First-principles data

crystal & case & functional & remark & result \\
\hline
β-Ga$_2$O$_3$(010) slab in vacuum (10 cation layers, bulk space group C2/m) & indexed with a = 12.2 Å, b = 3.0 Å, c = 5.8 Å, coverage of 2 H$_2$O per 69 Å² on each surface & LDA on r2SCAN+rVV10 geometries & not checked against measurements; sensitive to the arrangement of H & absolute difference in E$_{vac}$ between the top and bottom surfaces 1.21 eV \\
amorphous In-Zn-O with In:Zn = 1:1 & Zn atom (neighbours O at 1.95, 1.98 and 2.02 Å; H at 1.62 Å; nearest metal Zn at 2.78 Å; 1.62 Å from the defect) at an O vacancy holding one H (charge -1; as H on metal; the missing O was bonded to 1 In and 2 Zn; nearest metals Zn at 1.7 Å, Zn at 1.9 Å, In at 2.1 Å, Zn at 3.3 Å and Zn at 3.5 Å) & LAK ΔSCF on r2SCAN geometries & not checked against measurements; a learned potential made the glass; it may ionize in a larger cell; metals trap two of the electrons, and in HSE06 such forms are almost never as stable as charge +1; without the cell's charged background, about 0.2 eV higher per unit of positive charge & ΔBE(Zn 2p) relative to the Zn mean in the defect-free film 0.36 eV \\